First-principles data

Q: What does MACE-MPA-0 (machine-learned potential) give for a neutral vacant indium site (site 1 of 2) in In₂GaAlN₄ (space group I-4, No. 82) (under +1.5% of biaxial strain in the (001) plane, 32-atom cell, from the pure elements)?
A: The energy of formation is 5.24 eV.

Q: What does PBE+D3(BJ) give for an In atom occupying a Sn lattice site (In$_{Sn}$) in SnHf$_{2}$Te$_{6}$ (space group P-3m1) (1/4 substitution)?
A: The DOS near E$_{F}$ (about ±0.4 eV) is 0.357 states/eV per atom.